DFT results

r2SCAN gives SnGa2Te in I-42d, #122 a lowest optical phonon at the zone centre (negative if imaginary) of 51.19 cm⁻¹.
HSE06 gives corundum-type vanadium(III) oxide (uniaxial strain ε = +1.6% along [0001]) a net magnetic moment of 0.8 μB/atom.
r2SCAN predicts that Hf2TaCN2 in I4mm has a volume of 12 Å³/atom.
MACE-MPA-0 (machine-learned potential) gives LaYGeMoO8 in I-4, #82 a volume of 13 Å³/atom.
SevenNet-l3i5 (machine-learned potential) gives Y2AsO2 in I4/mmm, #139 an elastic constant C44 of 8.12 GPa, a Poisson's ratio (Hill average) of 0.339, a longitudinal speed of sound in a polycrystal of 4.440 km/s, a transverse speed of sound in a polycrystal of 2.192 km/s and an elastic Debye temperature of 276.0 K.
PET-OMat-S (machine-learned potential) predicts that Sr2ZrFeO6 in Fm-3m (remark: without LO-TO splitting) has a highest zone-center phonon frequency of 804 cm-1.
r2SCAN gives YZn2Ge2 in P-3m1 a volume of 20 Å³/atom.
r2SCAN predicts that Ga4NAs2Sb in I-42m (at 1 GPa) (remark: without LO-TO splitting) has a highest zone-center phonon frequency of 534 cm-1.
r2SCAN predicts that WNb3Ta2 in Cmmm, #65 has a formation energy of 0.0 eV/atom.
r2SCAN gives ordered In0.5Al0.5As0.75Sb0.25 in R3m, #160 (uniaxial strain ε = +3% along [1-100]) (remark: without LO-TO splitting) a highest zone-center phonon frequency of 357 cm-1.
r2SCAN+rVV10+SOC gives Cd2HgBeS4 in R3m, #160 a theoretical smallest direct gap of 1.139 eV.
PBEsol gives Rh9CrTa2 in P-3m1, #164 a net magnetic moment of 0.1 μB/atom.